First-principles data

Formula, System, Method, Remark, Result
a free-standing (110) film of 14 cation layers cut from zinc blende (F-43m) ZnO, "indexed on a 4.5 × 4.5 × 4.5 Å cell, bare", r²SCAN+rVV10, the same calculation in HSE06 missed its lab check; the k-mesh can miss a band edge, ionisation energy from the bulk band edge (mean of both faces) 6.18 eV
"freestanding ZrO₂ membrane with (001) faces and 6 cation layers, derived from the antipolar orthorhombic Pbca polymorph", "indexed on a 10.1 × 5.3 × 5.1 Å cell, at -3% biaxial strain, bare", r²SCAN+rVV10, not checked against measurements; the k-mesh can miss a band edge, average ionization potential of the two surfaces 6.80 eV; average electron affinity (EA) of the top and bottom surfaces 3.07 eV; calculated band gap (counting any surface states) 3.72 eV
vacuum-separated Hf₀.₅Zr₀.₅O₂ (1̄11) slab containing 5 cation layers and constructed from the monoclinic structure (space group P21/c), "Hf and Zr in alternate planes, with 2 × (O replaced by 2 F) on each face per 44 Å² cell", r²SCAN+rVV10, the same calculation in HSE06 missed its lab check; the k-mesh can miss a band edge, ionisation energy I from bulk Ev at the face with higher E_vac 9.14 eV; ionization energy from the bulk VBM at the surface with the lower vacuum level 8.27 eV
a free-standing (112) film of 6 cation layers cut from anatase (I41/amd) TiO2, with 2 H2O taken up on each face per 29 Å² cell, HSE06 on r²SCAN+rVV10 geometries, not checked against measurements; sensitive to the arrangement of H; the k-mesh can miss a band edge, average ionization potential of the two surfaces 7.33 eV; average electron affinity (EA) of the top and bottom surfaces 3.48 eV; calculated band gap (counting any surface states) 3.84 eV